First-principles data

* 2H-WTe2, at a pressure of 3 GPa: HSE06+BSE median energy of the optical transitions 3.305 eV
* Ru2NiAl3 [P4/mmm], +0.8% uniaxial strain along [001]: vdW-DF2 density of states within about 0.2 eV of the Fermi level 0.531 states/eV per atom